NiAs-type AuSn, Y_Au defect, 1 out of 16 / DFT-r2SCAN (remark: doubtful) / substitutional energy -0.32 eV
Cu2CdSiS2Se2 (space group C2, No. 5), Bi_Cd defect, 1 out of 4 / DFT (LDA) (remark: doubtful: it includes the strain energy of another functional's geometry) / substitutional energy 2.04 eV
CaYO2Cl (space group C2/m, No. 12), S_Cl defect, 1 out of 6 / DFT-HSE06 / theoretical maximum gap around the Fermi energy 3.633 eV / theoretical ε(lowest unoccupied) − ε(highest occupied) 1.696 eV / net μ_spin per cell 1 Bohr magnetons / largest single-site spin moment (m_max) 0.742 Bohr magnetons
Ni5AgIn9 (space group P31m, No. 157) / AM05 / electronic density of states near the Fermi level (within about 0.4 eV) 0.311 states/eV per atom
Tb2Mo3Si4 (010) surface (space group P2_1/c, No. 14), film thickness 10.2 Å / DFT-PBEsol / workfunction 3.28 eV
Cs2MnBr6 (space group Fm-3m, No. 225), In_Mn defect, 1 out of 4 / DFT-PBEsol (remark: doubtful: the moment doesn't fit the electron count, so bands are partly filled on this k-mesh) / theoretical maximum gap around the Fermi energy 0.626 eV / theoretical ε(lowest unoccupied) − ε(highest occupied) 0.000 eV
MgSnP2O8 (space group C2/m, No. 12), As_P defect, 1 out of 6 / DFT-HSE06 / theoretical maximum gap around the Fermi energy 4.818 eV / theoretical ε(lowest unoccupied) − ε(highest occupied) 4.818 eV
CsHg2InSe4 (space group I222, No. 23), S_Se defect, 1 out of 16 / DFT-HSE06 / unit-cell parameter a 6.877 Å / lattice parameter b 8.668 Å / c 9.608 Å / ⟨d⟩ from the doped site to its 2 NNs 2.420 Å / change in average atomic volume -0.544 %
Ti2CO, thin film exposing the (110) face, around 8 Å in thickness / DFT-r2SCAN / electronic density of states near the Fermi level (within about 0.2 eV) 0.449 states/eV per atom
Tl2HgSiSe4 (space group I-42m, No. 121) / DFT-HSE06 / theoretical direct band gap 1.467 eV
Co6Ga5Al (space group Cmmm), (010) surface, 6.0 Å film / DFT-PBEsol / surface energy per unit area 1.83 J/m²
K2NaZnF6, thin film exposing the (110) face, around 9 Å in thickness / DFT-HSE06 / workfunction 8.61 eV
Ti3SiO8 (space group P2/m, No. 10), neutral V_O defect (site 2 of 4), supercell of 48 atoms / DFT-HSE06 / theoretical maximum gap around the Fermi energy 2.246 eV / theoretical ε(lowest unoccupied) − ε(highest occupied) 0.814 eV / net μ_spin per cell 2 Bohr magnetons / largest single-site spin moment (m_max) 0.417 Bohr magnetons
NbCoCuIn (110) surface (space group F-43m, No. 216), film thickness 6.5 Å / DFT-HSE06 (remark: doubtful: it includes the strain energy of another functional's geometry) / surface energy per unit area 1.88 J/m²
Y2Ir3PdGa4 (space group P-4m2, No. 115), neutral Pd_Ir defect (4-fold site), 30 atoms per supercell, pure elements as reference / DFT-r2SCAN / E_form -0.15 eV
TaPO5 (space group P4/nmm, No. 129), As_P defect, 1 out of 8 / PET-MAD-S 1.6+D3(BJ) (machine-learned potential) / substitutional energy 4.28 eV